Computed values

r2SCAN+rVV10 predicts that a free-standing (201) slab of antipolar orthorhombic (Pbca) Hf0.5Zr0.5O2 with 8 cation layers (indices in the a, b, c = 10.0, 5.2, 5.1 Å setting, Hf/Zr alternating plane by plane, adsorbate-free) (remark: not checked against measurements; the k-mesh can miss a band edge) has an ionisation energy (mean of both faces) of 6.12 eV, a mean of the top- and bottom-surface EAs of 2.02 eV and a calculated band gap (counting any surface states) of 4.09 eV. HSE06 on r2SCAN+rVV10 geometries gives an unsupported 4-cation-layer (101) slab cleaved from ferroelectric o-ZrO2 (Pca21) (without surface passivation, polar axis along [001]) (remark: not checked against measurements; the k-mesh can miss a band edge) an ionization potential (IP) on the positive-polarization side of 5.96 eV, an E_vac − E_VBM at the negative polar surface of 7.01 eV, an electron affinity of the positive polar surface of 1.69 eV, a depth of the conduction band minimum below the vacuum level of the negative polar face of 2.74 eV and a calculated band gap (counting any surface states) of 4.27 eV. r2SCAN+rVV10 gives a vacuum-separated HfO2 (001) slab containing 6 cation planes and constructed from the tetragonal structure (space group P42/nmc) (reference cell for hkl: 3.6 × 3.6 × 5.2 Å, adsorbate loading per face: 2 HF per 25 Å²) (remark: the same calculation in HSE06 missed its lab check; it may have no barrier to the lower form; sensitive to the arrangement of H; only metastable; the k-mesh can miss a band edge) a depth of the bulk valence band maximum below the average of the two surface vacuum levels of 7.91 eV.